Computed values

We ran HSE06 on the 1s core orbital of oxygen in orthorhombic antiperovskite Ca3GeO (space group Pnma) and found that its binding energy from the valence band top is 529.66 eV.